Computed values

Formula & Case & Theory & Remark & Spin moment change Δm_s of the FM slab on coating [μB per molecule] \\
\hline
Co(0001) (clean surface) & ordered monolayer of the sulfonic acid C4H10O3S (R-SO3H → RSO3* + ½ H2, R = butyl), packing density 4.76 molecules/nm², 1 per supercell & rev-vdW-DF2 & not checked against measurements; uncertain by about 0.2 μB & 0.1 \\